Computed values

Calculations on the tetragonal Ta3 W4 (101) surface (space group I4/mmm) (9.5 Å thick) with DFT (r2SCAN) yield a work function Φ of 4.07 eV.

With hybrid DFT (HSE06), we obtain for tetragonal Ca2 P3 Pt7 Sc1 (space group I-4m2) a DOS near EF (about ±0.4 eV) of 0.250 states/eV per atom.

With hybrid DFT (HSE06), we obtain for Pt substituting for B in CuBS2 (space group I-42d) (1 in 8) (remark: doubtful: it includes the strain energy of another functional's geometry) a ΔE_sub of 2.21 eV.

With hybrid DFT (HSE06), we obtain for monoclinic Al1 Ga5 Ti8 (space group C2/m) a DOS near EF (about ±0.4 eV) of 0.365 states/eV per atom and a mixing enthalpy with respect to P6/mmm Ti4Al3 and P6/mmm Ti4Ga3 of -5.037 meV atom⁻¹.

With DFT (r2SCAN), we obtain for hexagonal Al1 C1 Mo1 Ti1 (space group P6_3mc) a lattice parameter a of 3.016 Å, a lattice parameter c of 13.58 Å, a density of 5.675 g/cc, a mean distance to the closest neighbouring atom of 2.270 Å and a minimum distance between any two atoms of 2.088 Å.

With EAM (force field), we obtain for orthorhombic Mo2 Pd1 Pt7 W2 (space group Pmm2) a mean atomic volume of 15.8 Å^3/atom.

Calculations on a sheet of CdPSe2S (space group C2/m) (1 layer) with LDA+SOC yield a calculated VBM–CBM gap of 1.40 eV.

With HSEsol, we obtain for the orthorhombic CV2 (110) surface (10.6 Å thick) (remark: doubtful: it includes the strain energy of another functional's geometry) a γ_surf of 3.64 J/m².